Calculations on Pb (space group Fm-3m) (mu star: 0.09) with anisotropic Eliashberg theory in PBEsol with spin-orbit coupling yield a superconducting temperature by anisotropic Eliashberg theory with spin-orbit coupling of 7.9 K.